wurtzite GaN with Mg on 8.33% of the cation sites and Ti on 8.33% of the cation sites (stress-free, one quasi-random Ga40Mg4Ti4N48 cell, single domain) was studied in DFT-r2SCAN (remark: not checked against measurements), where its stiffness tensor element c11 equals 330 GPa, its stiffness tensor element c12 equals 132 GPa, its stiffness tensor element c13 equals 102 GPa, its stiffness tensor element c33 equals 338 GPa and its stiffness tensor element c44 equals 88 GPa.
polar orthorhombic (Pca21) HfO2 with Sc on 12.5% of the cation sites and F on 6.25% of the anion sites (zero external stress, one Hf28Sc4O60F4 SQS supercell, one domain, index 1 for the long axis and 3 for the polar axis, pointing along P relative to fluorite) was studied in r2SCAN+rVV10 (remark: not checked against measurements), where its stiffness tensor element c11 equals 393 GPa, its stiffness tensor element c22 equals 396 GPa, its stiffness tensor element c33 equals 395 GPa, its stiffness tensor element c23 equals 130 GPa, its stiffness tensor element c13 equals 111 GPa and its stiffness tensor element c12 equals 149 GPa.
Within DFT (LDA), wurtzite ZnO with Mg on 33.3% of the cation sites ((0001) film at -3% biaxial strain, one quasi-random Zn32Mg16O48 cell, single domain) (remark: not checked against measurements) is found to have a stiffness tensor element c11 of 222 GPa, a stiffness tensor element c12 of 141 GPa, a stiffness tensor element c13 of 125 GPa, a stiffness tensor element c33 of 278 GPa and a stiffness tensor element c44 of 33 GPa.
Within DFT-r2SCAN, Pca2₁ HfO2 with Sc on 9.38% and P on 9.38% of the cation sites (zero external stress, one Hf26Sc3P3O64 SQS supercell, one domain, index 1 for the long axis and 3 for the polar axis, pointing along P relative to fluorite) (remark: not checked against measurements) is found to have a stiffness tensor element c11 of 254 GPa, a stiffness tensor element c22 of 308 GPa, a stiffness tensor element c33 of 323 GPa, a stiffness tensor element c23 of 127 GPa, a stiffness tensor element c13 of 80 GPa and a stiffness tensor element c12 of 98 GPa.
Within DFT-r2SCAN, vacancy-compensated Gd-doped Pca2₁ HfO2, Gd on 6.25% of cation sites and vacancies on 1.56% of O sites ((001) layer strained biaxially by +2%, random alloy modelled by a single Hf30Gd2O63 SQS, no domain walls, long axis as 1 and polarization direction as 3, fluorite taken as the nonpolar reference) (remark: not checked against measurements) is found to have a stiffness tensor element c11 of 189 GPa, a stiffness tensor element c22 of 355 GPa, a stiffness tensor element c33 of 347 GPa, a stiffness tensor element c23 of 102 GPa, a stiffness tensor element c13 of 49 GPa and a stiffness tensor element c12 of 54 GPa.
Within DFT-r2SCAN, polar orthorhombic (Pca21) HfO2 with Sr on 6.25% of the cation sites and compensating vacancies on 3.12% of the O sites ((001) film at +2% biaxial strain, one quasi-random Hf30Sr2O62 cell, single domain, axis 1 the long one and 3 along the polarization as counted from fluorite) (remark: not checked against measurements) is found to have a stiffness tensor element c11 of 182 GPa, a stiffness tensor element c22 of 320 GPa, a stiffness tensor element c33 of 327 GPa, a stiffness tensor element c23 of 90 GPa, a stiffness tensor element c13 of 49 GPa and a stiffness tensor element c12 of 44 GPa.
polar orthorhombic (Pca21) ZrO2 with La on 6.25% of the cation sites and Ta on 6.25% of the cation sites ((001) film at +2% biaxial strain, one quasi-random Zr28La2Ta2O64 cell, single domain, axis 1 the long one and 3 along the polarization as counted from fluorite) was studied in r2SCAN+rVV10 (remark: not checked against measurements), where its stiffness tensor element c11 equals 182 GPa, its stiffness tensor element c22 equals 334 GPa, its stiffness tensor element c33 equals 322 GPa, its stiffness tensor element c23 equals 101 GPa, its stiffness tensor element c13 equals 49 GPa and its stiffness tensor element c12 equals 48 GPa.
Within DFT-PBEsol, polar orthorhombic (Pca21) HfO2 with Gd on 6.25% of the cation sites and Nb on 6.25% of the cation sites (stress-free, one quasi-random Hf28Gd2Nb2O64 cell, single domain, axis 1 the long one and 3 along the polarization as counted from fluorite) (remark: not checked against measurements) is found to have a stiffness tensor element c11 of 370 GPa, a stiffness tensor element c22 of 386 GPa, a stiffness tensor element c33 of 373 GPa, a stiffness tensor element c23 of 128 GPa, a stiffness tensor element c13 of 114 GPa and a stiffness tensor element c12 of 146 GPa.
vacancy-compensated Sc-doped Pca2₁ HfO2, Sc on 6.25% of cation sites and vacancies on 1.56% of O sites ((001) layer strained biaxially by -3%, random alloy modelled by a single Hf30Sc2O63 SQS, no domain walls, long axis as 1 and polarization direction as 3, fluorite taken as the nonpolar reference) was studied in DFT-r2SCAN (remark: not checked against measurements), where its stiffness tensor element c11 equals 478 GPa, its stiffness tensor element c22 equals 417 GPa, its stiffness tensor element c33 equals 452 GPa, its stiffness tensor element c23 equals 166 GPa, its stiffness tensor element c13 equals 150 GPa and its stiffness tensor element c12 equals 220 GPa.
wurtzite AlN with Mg on 33.3% of the cation sites and Ta on 16.7% of the cation sites (stress-free, one quasi-random Al24Mg16Ta8N48 cell, single domain) was studied in DFT-HSE06 (remark: not checked against measurements), where its stiffness tensor element c11 equals 282 GPa, its stiffness tensor element c12 equals 129 GPa, its stiffness tensor element c13 equals 110 GPa, its stiffness tensor element c33 equals 140 GPa and its stiffness tensor element c44 equals 96 GPa.
Within DFT-r2SCAN, polar orthorhombic (Pca21) ZrO2 with Sc on 6.25% of the cation sites and V on 6.25% of the cation sites (stress-free, one quasi-random Zr28Sc2V2O64 cell, single domain, axis 1 the long one and 3 along the polarization as counted from fluorite) (remark: not checked against measurements) is found to have a stiffness tensor element c11 of 262 GPa, a stiffness tensor element c22 of 358 GPa, a stiffness tensor element c33 of 369 GPa, a stiffness tensor element c23 of 125 GPa, a stiffness tensor element c13 of 80 GPa and a stiffness tensor element c12 of 104 GPa.
wurtzite ZnO with 8.33% Be on the cation sublattice (film orientation (0001), +2% biaxial strain, single quasi-random Zn44Be4O48 supercell, mono-domain) was studied in DFT (LDA) (remark: not checked against measurements), where its stiffness tensor element c11 equals 222 GPa, its stiffness tensor element c12 equals 125 GPa, its stiffness tensor element c13 equals 114 GPa, its stiffness tensor element c33 equals 210 GPa and its stiffness tensor element c44 equals 46 GPa.
Pca2₁ ZrO2 with Lu on 3.12% and Nb on 3.12% of the cation sites (zero external stress, one Zr30LuNbO64 SQS supercell, one domain, index 1 for the long axis and 3 for the polar axis, pointing along P relative to fluorite) was studied in DFT-PBEsol (remark: not checked against measurements), where its stiffness tensor element c11 equals 358 GPa, its stiffness tensor element c22 equals 371 GPa, its stiffness tensor element c33 equals 359 GPa, its stiffness tensor element c23 equals 124 GPa, its stiffness tensor element c13 equals 109 GPa and its stiffness tensor element c12 equals 142 GPa.
vacancy-compensated Ba-doped Pca2₁ ZrO2, Ba on 3.12% of cation sites and vacancies on 1.56% of O sites ((001) layer strained biaxially by 0%, random alloy modelled by a single Zr31BaO63 SQS, no domain walls, long axis as 1 and polarization direction as 3, fluorite taken as the nonpolar reference) was studied in DFT-r2SCAN (remark: not checked against measurements), where its stiffness tensor element c11 equals 333 GPa, its stiffness tensor element c22 equals 350 GPa, its stiffness tensor element c33 equals 356 GPa, its stiffness tensor element c23 equals 116 GPa, its stiffness tensor element c13 equals 97 GPa and its stiffness tensor element c12 equals 123 GPa.
Within DFT-PBEsol, polar orthorhombic (Pca21) ZrO2 with uncompensated vacancies on 3.12% of the O sites ((001) film at -2% biaxial strain, Zr32O62 cell, single domain, axis 1 the long one and 3 along the polarization as counted from fluorite) (remark: not checked against measurements) is found to have a stiffness tensor element c11 of 415 GPa, a stiffness tensor element c22 of 363 GPa, a stiffness tensor element c33 of 358 GPa, a stiffness tensor element c23 of 135 GPa, a stiffness tensor element c13 of 134 GPa and a stiffness tensor element c12 of 192 GPa.
Pca2₁ ZrO2 with In on 3.12% and Ta on 3.12% of the cation sites (zero external stress, one Zr30InTaO64 SQS supercell, one domain, index 1 for the long axis and 3 for the polar axis, pointing along P relative to fluorite) was studied in DFT (LDA) (remark: not checked against measurements), where its stiffness tensor element c11 equals 396 GPa, its stiffness tensor element c22 equals 390 GPa, its stiffness tensor element c33 equals 370 GPa, its stiffness tensor element c23 equals 133 GPa, its stiffness tensor element c13 equals 126 GPa and its stiffness tensor element c12 equals 163 GPa.